DFT results

With optB88-vdW, we obtain for L12 Ir3Ti a near-Fermi-level density of states (DOS, window half-width ≈ 0.4 eV) of 0.742 states/eV per atom.
With PBEsol, we obtain for magnesium substituting for indium (MgIn) in In4NiPd (Fmmm) (1 in every 16 substituted) a near-Fermi-level density of states (DOS, window half-width ≈ 0.4 eV) of 0.448 states/eV per atom.
Calculations on the Co5Ti(100) surface (Cmmm) (film thickness 7.0 Å) with optB88-vdW (remark: doubtful) yield a net magnetic moment μ of 1.03 Bohr magnetons per atom.
Calculations on the Ag6Mg5Y(001) surface (P2/m) (film thickness 14.2 Å) with HSE06 yield a work function Φ of 4.05 eV.
Calculations on Mg2ZnCdS3Se (P4/mmm) with PBEsol (remark: doubtful: the cell and its end members may not have kept one structure) yield an excess enthalpy over a mechanical mixture of P4/mmm Mg2Cd2S3Se and P4/mmm Mg2Zn2S3Se of 22.59 meV per atom.
Calculations on antimony substituting for silicon (SbSi) (next to 4 Ni, 2 Rh and 4 Si) in NiRhSi2 (P4mm) (1 in every 16 substituted) with SG4 yield a substitution energy E_sub of 1.46 eV.
With r2SCAN+rVV10, we obtain for the BiGaPt2Zr2(110) surface (I-42d) (film thickness 4.5 Å) a work function Φ of 3.92 eV.
Calculations on tantalum substituting for strontium (TaSr) in rock salt OSr (1 in every 16 substituted) with r2SCAN (remark: doubtful: the moment doesn't fit the electron count, so bands are partly filled on this k-mesh) yield a calculated max. energy gap near E_F of 3.425 eV and a calculated energy gap between occupied and unoccupied states of 0.000 eV. Experimentally, undoped OSr (Fm-3m) has a band gap of 5.7 eV.
With WC, we obtain for the Au2Pd5Zn2(100) surface (C2/m) (film thickness 11.2 Å) a near-Fermi-level density of states (DOS, window half-width ≈ 0.2 eV) of 0.540 states/eV per atom.
Calculations on Ni4Si2Zr3 (P-62m) with HSE06 yield a calculated band gap of 0.00 eV.
With HSE12s, we obtain for a neutral manganese vacancy (VMn) in CeMnSi (P4/nmm) (supercell of 24 atoms) a near-Fermi-level density of states (DOS, window half-width ≈ 0.4 eV) of 0.753 states/eV per atom.
With PET-OMat-S (machine-learned potential), we obtain for Ga3BN2P2 (P3m1) a lowest Γ-point phonon frequency excluding acoustic modes (imaginary reported as negative) of 72.66 cm-1.
With PBEsol, we obtain for the Au2GaLaZn(100) surface (I-4m2) (film thickness 8.6 Å) a work function Φ of 3.81 eV.
With HSE06, we obtain for a neutral cadmium-on-zinc antisite defect (CdZn) (site 2 of 2) in CdMg3S6Zn2 (Cm) (36-atom supercell, referenced to the pure elements) (remark: doubtful: it includes the strain energy of another functional's geometry) a defect formation enthalpy ΔH_f of 0.43 eV.
With optPBE-vdW, we obtain for a (0001) film of Fe7Ni2 (film thickness ~7 Å, {111}-oriented with respect to the parent cubic axes) a net magnetic moment μ of 2.20 Bohr magnetons per atom.
With PBEsol, we obtain for the (101) surface of LaRu2P2 (I4/mmm) (7.5 Å film) a mean nearest-neighbour distance of 2.447 Å, a height difference between the highest and lowest nuclei in the film of 6.402 Å and a shortest nearest-neighbor distance of 2.255 Å.